Within RPBE on rescaled PBEsol geometries, the step along [1-11] on the (110) surface of molybdenum (Im$\bar{3}$m) (1 ML high, unreconstructed) (remark: not checked against measurements; not resolved from the numerical error) is found to have a step-step interaction coefficient A (energy per unit length A/w², terrace width w) of -123 meV Å.